DFT results

Formula; Symmetry; System; Theory; Result; measured
CuTiSbS4; C2/m; -; r²SCAN+rVV10; "density 3.79 g/cm³; energy above competing phases 101 meV/atom; cohesive energy 4.20 eV/atom; states at Fermi level 0.04 per eV per atom"; -
BaCoTe3; No. 99; -; r2SCAN meta-GGA; "density 5.77 g/cm³; energy above competing phases 203 meV/atom; cohesive energy 3.46 eV/atom; states at Fermi level 0.40 per eV per atom"; -
Al2HfS5; No. 2; spin-paired calculation; r²SCAN+rVV10; "density 4.01 g/cm³; cohesive energy 5.07 eV/atom"; -
Ba3Sb2P4; No. 9; -; r2SCAN meta-GGA; "density 4.62 g/cm³; energy above competing phases 64 meV/atom; cohesive energy 3.66 eV/atom"; -
CsV2CTe2; No. 123; -; r2SCAN meta-GGA; "density 5.59 g/cm³; energy above competing phases 215 meV/atom; cohesive energy 4.28 eV/atom; states at Fermi level 0.08 per eV per atom"; -
NiB3; No. 200; -; r2SCAN meta-GGA; "density 4.90 g/cm³; energy above competing phases 27 meV/atom; cohesive energy 5.90 eV/atom; states at Fermi level 0.40 per eV per atom"; -
CoIr3; No. 139; -; r2SCAN meta-GGA; "density 19.46 g/cm³; energy above competing phases 3 meV/atom; cohesive energy 6.52 eV/atom; states at Fermi level 0.73 per eV per atom"; -
silver(II) chloride; No. 12; -; r²SCAN+rVV10; "density 4.14 g/cm³; cohesive energy 2.50 eV/atom"; -
Ta2NbO8; No. 2; -; r2SCAN meta-GGA; "density 6.62 g/cm³; energy above competing phases 44 meV/atom"; -
FeIrPd2; No. 123; -; r2SCAN meta-GGA; "density 13.55 g/cm³; cohesive energy 5.01 eV/atom; states at Fermi level 0.901 per eV per atom"; -
CuIn2Si2N5; No. 41; -; r2SCAN meta-GGA; "density 5.67 g/cm³; energy above competing phases 112 meV/atom; cohesive energy 4.72 eV/atom"; -
tetragonal zirconium oxide sulfide; No. 129; -; r2SCAN meta-GGA; "density 5.60 g/cm³; energy above competing phases 29 meV/atom; cohesive energy 6.60 eV/atom"; ZrOS (phase not stated): density 4.87 g/cm³